First-principles data

YSc2InN4 (I-4m2, tetragonal), Sn substitutional on In, 1 in 4 by PBE → substitution energy E_sub 0.63 eV
CoAgAl2 (P4/mmm, tetragonal) by PBE (remark: doubtful: it includes the strain energy of another functional's geometry) → formation enthalpy -0.31 eV per atom
(110)-oriented MoGeSi surface (I4mm, tetragonal), 6.9 Å film by BLYP (remark: doubtful: it includes the strain energy of another functional's geometry) → γ_surf 1.20 J/m2
Si3As4 (P-43m, cubic) by RPBE → G_Hill 36.96 GPa, isotropic Young's modulus in the Voigt–Reuss–Hill (VRH) scheme 89.85 GPa, elastic modulus C11 89.62 GPa, elastic modulus C12 34.12 GPa, elastic modulus C44 44.78 GPa, Poisson's ratio (Voigt–Reuss–Hill average) 0.215
dinickel phosphide (Ni2P) (P-62m, hexagonal), (10-10) face, 5.0 Å film by PBEsol → near-Fermi-level density of states (DOS, window half-width ≈ 0.2 eV) 0.563 states/eV per atom
(0001)-oriented corundum-type indium(III) oxide surface, 4.9 Å film by PBE → E_vac − E_CBM 4.48 eV; vs experiment: In2O3 (Ia-3): electron affinity 4.5 eV
GST-225 (Ge2Sb2Te5) (P-1, triclinic) by PBEsol → formation enthalpy -0.06 eV per atom; vs experiment: Ge2Sb2Te5 (layered tetradymite-like, P-3m1): formation enthalpy -96.16 kJ/mol (298 K, silver-saturated, extrapolated from 455-505 K, EMF of galvanic cells)
PdAu (R-3m, rhombohedral) by SevenNet-0 (machine-learned potential) → formation enthalpy -0.04 eV per atom
HfTa2C3 (P-3m1, trigonal), Ti substitutional on Hf, 1 in 4 by PBE → unit-cell edge length a 3.190 Å, unit-cell edge length c 7.818 Å, ⟨d⟩ from the doped site to its 6 NNs 2.255 Å, change in average atomic volume -1.450 %
(111)-oriented bcc indium surface, 14.3 Å film by r2SCAN+rVV10 (remark: doubtful: it includes the strain energy of another functional's geometry) → γ_surf 0.48 J/m2; vs experiment: In (I4/mmm): mean surface energy 0.63 J/m² (generally measured just below the melting point)
Ge4SSe3 (Pmc2_1, orthorhombic), free-standing 2D crystal, 2 layers by HSE06@PBE (remark: doubtful) → IP 4.91 eV
(10-10)-oriented In3Al3P3Sb2As surface (P31m, trigonal), 18.9 Å film by RPBE+D3 → E_vac − E_CBM 3.89 eV